We ran r²SCAN+rVV10 on Ti4Cr4C3N (I4mm) and found that its formation energy from the elements is -0.8 eV/atom.

We ran GGA-PBEsol on Sc2Ge (P63/mmc) and found that its frequency of the lowest Γ-point optical mode (negative values denote imaginary frequencies) is 119.2 cm^-1.

When SnAg₂BeS₄ (#121) is calculated with GGA-PBEsol, the V/N is 20 Å^3/atom.

We ran TM on NaAgTe (Cmme) and found that its effective mass of electrons is 0.40 mₑ.

We ran r²SCAN+rVV10 on AgMgBa (#129) and found that its V/N is 31 Å^3/atom.

We ran GGA-PBEsol on ordered Sc₀.₅In₀.₂₅Al₀.₂₅N (#166) (+0.75% biaxial strain in the (0001) plane) and found that its frequency of the lowest Γ-point optical mode (negative values denote imaginary frequencies) is 117.7 cm^-1, its Tr(κL)/3 at 300 K is 7.980 W m⁻¹ K⁻¹, its basal-plane (⊥ c) lattice thermal conductivity at T = 300 K is 9.217 W m⁻¹ K⁻¹, its κL along the c axis at 300 K is 5.507 W m⁻¹ K⁻¹ and its mean κ_lat of the monoisotopic crystal at T = 300 K is 7.985 W m⁻¹ K⁻¹.

When SrPbCl4 (P4/mmm) is calculated with GGA-PBEsol (remark: without LO-TO splitting), the highest-frequency Γ mode without LO–TO splitting is 207 cm^-1.

When ordered ZnAl₁.₅Ga₀.₅O₄ (#166) is calculated with r²SCAN+D4, the formation energy from the elements is -2.7 eV/atom.

We ran HSEsol on RuRh3 (Pm-3m) (remark: doubtful: it includes the strain energy of another functional's geometry) and found that its mixing energy relative to Rh and Ru in the Fm-3m structure is 13.64 meV/atom.

When Mo2CrMn3 (R-3m) (+0.5% biaxial strain in the (0001) plane) is calculated with HSE, the V/N is 12 Å^3/atom.

We ran HSE on IrFe₄ (#87) (+3% uniaxial strain along [110], other dimensions held) and found that its magnetic moment is 2.6 μB/atom.

When SeIBr (#1) is calculated with r²SCAN+D3(BJ), the unit cell dimension a is 5.845 Å, the unit cell dimension b is 5.868 Å, the c-axis lattice parameter is 6.550 Å, the theoretical density is 4.246 g/cm^3, the average nearest-neighbor distance is 2.537 Å and the average Br nearest-neighbor distance is 2.638 Å.